Simulation summary

[r²SCAN+rVV10] BaLaAgTe2S in Cmcm, orthorhombic: modulus of rigidity (G) = 26.3 GPa, elastic modulus (E) = 66.0 GPa, lateral contraction ratio ν = 0.25, crystallographic density Dx = 6.03 g/cc, inverse volume compressibility = 44.6 GPa, elastic anisotropy index Aᵁ = 0.18
[r²SCAN] HfCrRuGa in F-43m, cubic: modulus of rigidity (G) = 95.3 GPa, elastic modulus (E) = 241 GPa, lateral contraction ratio ν = 0.27, crystallographic density Dx = 10.9 g/cc, inverse volume compressibility = 171 GPa, elastic anisotropy index Aᵁ = 0.35
[r²SCAN] Mg5Au in Cmcm: modulus of rigidity (G) = 21.5 GPa, elastic modulus (E) = 55.7 GPa, lateral contraction ratio ν = 0.30, crystallographic density Dx = 4.15 g/cc, inverse volume compressibility = 43.3 GPa, elastic anisotropy index Aᵁ = 1.6
[r²SCAN+rVV10] C26H32N2 in P-1, triclinic: modulus of rigidity (G) = 5.6 GPa, elastic modulus (E) = 14.7 GPa, lateral contraction ratio ν = 0.31, crystallographic density Dx = 1.26 g/cc, inverse volume compressibility = 12.3 GPa, elastic anisotropy index Aᵁ = 4.6
[r²SCAN] Sc2PdGa9 in P4/mmm, tetragonal: modulus of rigidity (G) = 33.1 GPa, elastic modulus (E) = 88.1 GPa, lateral contraction ratio ν = 0.33, crystallographic density Dx = 6.89 g/cc, inverse volume compressibility = 86.8 GPa, elastic anisotropy index Aᵁ = 0.09
[r²SCAN] NbRuPtZn in I-4m2: modulus of rigidity (G) = 81.9 GPa, elastic modulus (E) = 220 GPa, lateral contraction ratio ν = 0.34, crystallographic density Dx = 12.6 g/cc, inverse volume compressibility = 233 GPa, elastic anisotropy index Aᵁ = 1.4
[r²SCAN] Sr2AuZnN in P21/m, monoclinic: modulus of rigidity (G) = 19.4 GPa, elastic modulus (E) = 51.7 GPa, lateral contraction ratio ν = 0.33, crystallographic density Dx = 6.42 g/cc, inverse volume compressibility = 50.1 GPa, elastic anisotropy index Aᵁ = 0.45
[r²SCAN] M'-LuTaO4 in P2/c, monoclinic: modulus of rigidity (G) = 70.1 GPa, elastic modulus (E) = 179 GPa, lateral contraction ratio ν = 0.28, crystallographic density Dx = 9.77 g/cc, inverse volume compressibility = 115 GPa, elastic anisotropy index Aᵁ = 1.3; vs lab value: LuTaO4 (phase not stated): density = 9.75 g/cm³